Computed values

* clean W(110), reaction MoCp2H2 → MoH(C5H5)2* + H* (MoCp2H2 = bis(cyclopentadienyl)dihydridomolybdenum) at a full inhibitor layer of butanethiol (bound by BuSH → C4H9* + S* + ½ H2; 2.7 per nm²), 1.48 nm² cell: r2SCAN+rVV10 (remark: a spectator ligand has slipped on or left its metal; an unconfirmed saddle; the inhibitors move aside, over an unknown barrier) reacting Mo-H distance at the transition state 2.10 Å, reacting H-W distance at the transition state 2.22 Å
* gaseous ZnEt2(OMe2)⁻, doublet, in loosely held pieces, anion of: (dimethyl ether)diethylzinc: ωB97X-D3(BJ) (remark: more diffuse functions might bind the anion more; the ion is at best metastable) Hirshfeld charge on the Zn atom 0.04 e, Hirshfeld spin population on the Zn atom 0.59
* reaction 3/2 RhSi(s) + Rh(CH2CHCH2)3(g) → 1/2 Rh5Si3(s) + 21/4 C(s) + 15/4 CH4(g): RPBE//rev-vdW-DF2 (remark: this method missed its lab check, putting depositions too far uphill) electronic reaction energy -5.33 eV, reaction free energy with each gas at 1 bar (200 °C) -7.07 eV, reaction free energy with each gas at 1 bar (300 °C) -7.40 eV, reaction free energy with each gas at 1 bar (400 °C) -7.71 eV
* clean Mo(110), O atom (bonded to N, and to 2 Mo of the surface) of intact adsorbed NO, coverage 0.89 per nm²: r2SCAN+rVV10 bond length O-N 1.45 Å, shortest bond length O-Mo (to the surface) 2.05 Å, longest bond length O-Mo (to the surface) 2.24 Å, height above the adsorbate-free surface's top heavy atom 1.6 Å